First-principles data

crystal	space group	theory	result
PtSnP	P2$_{1}$/c, monoclinic	DFT-r2SCAN	volume-specific absorption cross-section σ$_{abs}$/V of a small sphere in H₂O (400–700 nm) 6.8 μm²/μm³; volume-specific absorption cross-section σ$_{abs}$/V of a small sphere in H₂O (700–1350 nm) 2.4 μm²/μm³
RbCdF$_{3}$	R$\bar{3}$c, rhombohedral	DFT-HSE06	calculated minimum direct energy gap 5.28 eV; calculated E$_{gap}$ with SO coupling 5.27 eV